Computed values

Calculations on Sn₂NiCu₅ (space group #38) with DFT (PBE) yield a Fermi-level density of states of 0.387 states/eV per atom.

With HSE06@PBE, we obtain for HfZrO4 (space group P-4m2) a computed direct band gap of 6.428 eV.